We ran RPBE on TaV2W2Si10 (001) (I4/mmm) (slab: large) and found that its DFT-RPBE adsorption energy E_ads of H is -0.66 eV, its DFT-RPBE adsorption energy E_ads of N is -1.00 eV and its ΔE_H* − ΔE_N* (RPBE) is 0.341 eV.
We ran RPBE on Cu2GaAlTe4 (100) (I-4) (remark: relaxed again to a volume 8% larger than its try's) and found that its DFT-RPBE adsorption energy E_ads of H is -0.20 eV.
When MnIr5 (001) (C2/m) (slab: large) is calculated with RPBE, the DFT-RPBE adsorption energy E_ads of H is -0.523 eV.
When Nd2AlGe2As4 (001) (C2/m) is calculated with RPBE, the DFT-RPBE adsorption energy E_ads of H is 0.59 eV.
When the (221) surface of Fe3Ir5 (Cmmm) is calculated with RPBE, the DFT-RPBE adsorption energy E_ads of H is -0.43 eV, the RPBE Ead(CO) is -1.954 eV and the RPBE adsorption energy difference ΔE_H − ΔE_CO is 1.52 eV.
When MnZnGe (001) (P4/nmm) is calculated with RPBE, the DFT-RPBE adsorption energy E_ads of H is 0.07 eV, the DFT-RPBE adsorption energy E_ads of N is 1.37 eV and the ΔE_H* − ΔE_N* (RPBE) is -1.30 eV.
When K2Pt4As2P (001) (I-4m2) is calculated with RPBE, the DFT-RPBE adsorption energy E_ads of H is 0.10 eV, the RPBE Ead(CO) is -0.52 eV and the RPBE adsorption energy difference ΔE_H − ΔE_CO is 0.62 eV.
We ran RPBE on Ru2AlGe (110) (Fm-3m) and found that its DFT-RPBE adsorption energy E_ads of H is -0.41 eV, its DFT-RPBE adsorption energy E_ads of S is -1.48 eV and its ΔE_H* − ΔE_S* (RPBE) is 1.07 eV.
We ran RPBE on HfTa3C2 (0001) (P-3m1) and found that its DFT-RPBE adsorption energy E_ads of H is -1.209 eV.
When ZrCu6Si2 (112) (P4/mmm) is calculated with RPBE, the DFT-RPBE adsorption energy E_ads of H is -0.209 eV.
We ran RPBE on Pd2As (Cmc2_1) and found that its DFT-RPBE adsorption energy E_ads of H is -0.32 eV, its DFT-RPBE adsorption energy E_ads of O is 1.46 eV and its ΔE_H* − ΔE_O* (RPBE) is -1.77 eV.
We ran RPBE on the (111) surface of Ti6Ni7Al16 (Fm-3m) (slab: large) and found that its DFT-RPBE adsorption energy E_ads of H is -1.25 eV.